Task: estimate the r²SCAN result for tetragonal Br8 I1 Tl5 (I-4).
Answer: r2SCAN high-frequency relative permittivity 5.41

Q: What does r²SCAN give for hexagonal Ca1 In2 P2 (P63/mmc)?
A: The r2SCAN high-frequency relative permittivity is 10.08.

Q: What does r²SCAN give for rhombohedral Ge1 O6 Pb1 Ti2 (R3)?
A: The r2SCAN high-frequency relative permittivity is 5.50.

Q: What does r²SCAN give for MgAlF5 (C2/c)?
A: The r2SCAN high-frequency relative permittivity is 1.92.

Task: estimate the r²SCAN result for monoclinic In1 P1 S2 Se2 (C2/m).
Answer: r2SCAN high-frequency relative permittivity 6.51

Q: What does r²SCAN give for LiAlSi3C4 (Pmn21)?
A: The r2SCAN high-frequency relative permittivity is 6.86.

Task: estimate the r²SCAN result for rhombohedral BaTiO3 (R3m).
Answer: r2SCAN high-frequency relative permittivity 5.24
In the lab, BaTiO3 (P4mm) shows an electronic permittivity of 5.4.

Q: What does r²SCAN give for triclinic As1 S1 Si1 (P-1)?
A: The r2SCAN high-frequency relative permittivity is 6.69.

Q: What does r²SCAN give for monoclinic Ba1 La2 O7 W1 (P21/c)?
A: The r2SCAN high-frequency relative permittivity is 4.62.

Task: estimate the r²SCAN result for trigonal Cd2 Ge1 Mg1 Se2 Te2 (P3m1).
Answer: r2SCAN high-frequency relative permittivity 11.56

Task: estimate the r²SCAN result for orthorhombic I3 Li2 Rb1 (Imm2).
Answer: r2SCAN high-frequency relative permittivity 3.12

Q: What does r²SCAN give for monoclinic Ag1 B1 Cd1 S3 (Cc)?
A: The r2SCAN high-frequency relative permittivity is 6.54.

Task: estimate the r²SCAN result for monoclinic Ag1 Au2 Na3 Se3 (C2/m).
Answer: r2SCAN high-frequency relative permittivity 4.89

Q: What does r²SCAN give for orthorhombic O9 Ti3 Y2 (P212121)?
A: The r2SCAN high-frequency relative permittivity is 5.30.

Task: estimate the r²SCAN result for triclinic Ca3 F4 S8 Sb4 Sr1 (P1).
Answer: r2SCAN high-frequency relative permittivity 7.15

Task: estimate the r²SCAN result for ZnCN2 (R-3m).
Answer: r2SCAN high-frequency relative permittivity 4.49

Task: estimate the r²SCAN result for monoclinic Br1 Ca1 Cl4 Na1 Sn1 (Cm).
Answer: r2SCAN high-frequency relative permittivity 3.75

Q: What does r²SCAN give for orthorhombic Li2 O3 Si1 (Cmc21)?
A: The r2SCAN high-frequency relative permittivity is 2.56.

Task: estimate the r²SCAN result for triclinic ordered W0.5Mo0.5S4 (P1).
Answer: r2SCAN high-frequency relative permittivity 7.81

Q: What does r²SCAN give for monoclinic Al1 As3 Li4 Zn1 (Cm)?
A: The r2SCAN high-frequency relative permittivity is 8.16.

Q: What does r²SCAN give for monoclinic O9 Se2 V2 (P21/c)?
A: The r2SCAN high-frequency relative permittivity is 4.61.

Q: What does r²SCAN give for tetragonal Ga1 Li1 Se4 Si1 (I-4)?
A: The r2SCAN high-frequency relative permittivity is 5.83.

Task: estimate the r²SCAN result for rhombohedral alite (Ca3SiO5).
Answer: r2SCAN high-frequency relative permittivity 3.04

Q: What does r²SCAN give for orthorhombic B1 Be2 Cu1 S4 (Pmn21)?
A: The r2SCAN high-frequency relative permittivity is 6.15.